DFT results

1. orthorhombic Ge3 Ni2 Zr3 in Cmcm: r²SCAN heat of formation -0.8 eV per atom
2. monoclinic Ba1 F8 Pm2 in C2/m: r2SCAN+rVV10 heat of formation -4.4 eV per atom
3. Sr2SiS4 in P21: r²SCAN heat of formation -1.8 eV per atom
4. orthorhombic Ba3 N1 Sn1 in Imma: r²SCAN heat of formation -0.7 eV per atom